Calculated properties

formula, space group, theory, remark, bulk-to-shear modulus ratio, speed of sound (longitudinal) [km/s], transverse elastic wave velocity vt [km/s], Debye-averaged speed of sound [km/s], Debye temperature [K], glass limit of κ_lat [W/m·K]
AgIn5S8, C2, r2SCAN+rVV10, -, 2.28, 3.54, 1.86, 2.08, 211, 0.47
Sc₃RhGaAl₂Sn₂, Amm2, r²SCAN, "metallic, and in good metals electrons carry most of the heat", 1.54, 5.52, 3.26, 3.61, 400, 0.93
Ba₃Mg₂Zn₄, C2/m, r²SCAN, "metallic, and in good metals electrons carry most of the heat", 2.95, 2.88, 1.39, 1.56, 149, 0.32
K₂NaRhF₆, Fm3̄m, r²SCAN, -, 1.87, 4.93, 2.76, 3.07, 375, 0.98